First-principles data

[r²SCAN] calcite-type FeBO3 (space group R-3c, no. 167), +2% uniaxial strain along [0001], other dimensions held: avg. NN distance rNN = 1.513 Å, min. Fe–1NN distance = 2.039 Å, longest Fe bond length in the first coordination shell = 2.039 Å